{"formula": "SnIn2Mg5", "sg": "Immm, No. 71", "xc": "r2SCAN", "reflectance (450 nm) [%]": 81, "reflectance (550 nm) [%]": 80, "reflectance (633 nm) [%]": 80, "reflectance (650 nm) [%]": 79}
{"formula": "ordered In0.875Ga0.125P", "sg": "F-43m, No. 216", "xc": "GW (G0W0@r2SCAN)", "theoretical band gap [eV]": 1.46}
{"formula": "Ir5VTi4", "sg": "Pmmm, No. 47", "xc": "r2SCAN", "mean Bader basin volume (Ti) [Å³]": 8.9, "mean Bader basin volume (V) [Å³]": 9.1, "mean Bader basin volume (Ir) [Å³]": 20.3}
{"formula": "BePH3", "sg": "C2, No. 5", "xc": "r2SCAN+rVV10 shifted to the HSE06 gap", "refractive index at 589 nm (perpendicular to the ab plane)": 1.76, "refractive index at 589 nm (along a)": 1.89, "refractive index at 589 nm (along b)": 1.92}
{"formula": "Ba11P10", "sg": "Immm, No. 71", "xc": "r2SCAN", "r2SCAN gap without the coupling [eV]": 0.86}
{"formula": "Ru3Cr", "sg": "Pmm2, No. 25", "xc": "r2SCAN", "electrons per atom (filled shells, Cr 3d)": 4.9, "band centre from the Fermi level (filled shells, Cr 3d) [eV]": -2.17, "electrons per atom (filled shells, Ru 4d)": 7.2, "band centre from the Fermi level (filled shells, Ru 4d) [eV]": -3.05}
{"formula": "Na2KSbBr6", "sg": "R3, No. 146", "xc": "r2SCAN with spin–orbit coupling", "valence spin splitting [meV]": 57, "conduction split off energy [eV]": 0.48, "conduction spin splitting [meV]": 82}
{"formula": "Cu(OH)F (copper hydroxyfluoride)", "sg": "P2_1/c, No. 14", "xc": "r2SCAN+rVV10", "elastic constant (C46) [GPa]": -13.4}